DFT results

Q: What does HSE06 with spin–orbit coupling give for Si0.78125Ge0.21875/Si0.375Ge0.625, strained to Si (001)?
A: The conduction band lineup (Si0.375Ge0.625 measured from Si0.78125Ge0.21875) is 0.164 eV, the valence band lineup (Si0.78125Ge0.21875 measured from Si0.375Ge0.625) is -0.427 eV, the calculated bandgap of Si0.78125Ge0.21875 is 0.956 eV and the calculated bandgap of Si0.375Ge0.625 is 0.693 eV.